According to optB86b-vdW, an α-In$_{2}$Se$_{3}$ bilayer with inward-facing fourfold-coordinated sides along the AcBbA BcCaB → AcBbA CaAbC sliding path (biaxially strained by +1%, stacking written from the bottom layer up, anion sites capitalized) (remark: the same calculation in r2SCAN+rVV10 missed its lab check; a layer's own planes slip at some shifts, so it may keep its form only by symmetry; sensitive to the choice of valence shells) has a shear domain wall width (Frenkel-Kontorova model) of 3.31 nm.